(010)-oriented calcium magnesium silicide surface (Pnma), thickness t = 6.6 Å | DFT-r2SCAN | valence band maximum below the vacuum level: 3.7 eV
(010)-oriented ordered Zr₀.₅Hf₀.₅O₂ surface (Pmmn), thickness t = 5.3 Å | DFT-PBE | valence band maximum below the vacuum level: 4.8 eV
SnSiO4 (Pmn21), (100) surface, 7.5 Å film | DFT-PBEsol (remark: doubtful: the cell's symmetry or starting geometry may have kept it from a lower structure) | valence band maximum below the vacuum level: 6.3 eV
(112̄0)-oriented sodium bismuth sulfide surface (R3̄m), thickness t = 4.0 Å | DFT-PBEsol | valence band maximum below the vacuum level: 4.9 eV
wurtzite MgSe (P63mc), (11-20) surface, 4.2 Å film | HSE06@PBE | valence band maximum below the vacuum level: 7.1 eV
(101̄0)-oriented w-boron nitride surface (P6₃mc), thickness t = 8.9 Å | HSE06@PBE | valence band maximum below the vacuum level: 7.2 eV
(110)-oriented ordered Sc₀.₅Al₀.₅N surface (P4/mmm), thickness t = 8.7 Å | DFT-PBEsol | valence band maximum below the vacuum level: 3.7 eV
Pb2SSe (P3m1), (11-20) surface, 10.1 Å film | DFT-PBE | valence band maximum below the vacuum level: 4.5 eV
Ge2Sc2SeTe4 (Cm), (010) surface, 5.8 Å film | DFT-PBEsol | valence band maximum below the vacuum level: 5.0 eV
(010)-oriented YScInN₃ surface (Imm2), thickness t = 9.5 Å | HSEsol | valence band maximum below the vacuum level: 4.6 eV
(010)-oriented AlInGa₄As₆ surface (Cm), thickness t = 6.1 Å | DFT (LDA) | valence band maximum below the vacuum level: 5.3 eV
(112̄0)-oriented TlBiSeTe surface (R3m), thickness t = 6.6 Å | DFT-r2SCAN | valence band maximum below the vacuum level: 4.5 eV